At the DFT (PBE) level, NaPdZr2F11 (sodium palladium zirconium fluoride) (C2/m) shows a formation energy of -3.10 eV/atom.

According to r2SCAN+U, TcReMnMgO6 (P1) has a formation energy of -2.02 eV/atom.

At the r2SCAN meta-GGA level, NdMn6Ge6 (neodymium manganese germanide) (P6/mmm) shows a formation energy of -0.24 eV/atom.

According to r2SCAN meta-GGA, Li5AlO4 (P-4m2) has a formation energy of -2.35 eV/atom.

According to DFT (PBE), CaAlF5 (calcium aluminum fluoride) (C2221) has a formation energy of -3.64 eV/atom.

At the r2SCAN meta-GGA level, PbSbO2I (P4/mmm) shows a formation energy of -1.14 eV/atom.

At the DFT (PBE) level, orthorhombic VYO3 shows a formation energy of -2.92 eV/atom.

According to r2SCAN+rVV10, AcFrSeBr2 (Pnma) has a formation energy of -2.17 eV/atom.

At the r2SCAN+rVV10 level, KBeF3 (potassium beryllium fluoride) (Pbcm) shows a formation energy of -3.41 eV/atom.

At the HSE06 hybrid DFT level, LuInGa2O6 (lutetium indium gallium oxide) (P-3m1) shows a formation energy of -2.30 eV/atom.

According to r2SCAN+D4, S2O3F2 (P1) has a formation energy of -1.37 eV/atom.

At the r2SCAN meta-GGA level, La2AgAl2Si (lanthanum silver aluminum silicide) (C2/m) shows a formation energy of -0.48 eV/atom.

At the r2SCAN+rVV10 level, CuGaSnSe4 (I-4) shows a formation energy of -0.50 eV/atom.

According to r2SCAN meta-GGA, AgBaF4 (silver barium fluoride) (Cmc21) has a formation energy of -2.74 eV/atom.

According to r2SCAN+D3, HgAgSI (P212121) has a formation energy of -0.24 eV/atom.

According to r2SCAN meta-GGA, LiRu4B4 (lithium ruthenium boride) (P42/n) (non-spin-polarized) has a formation energy of -0.25 eV/atom.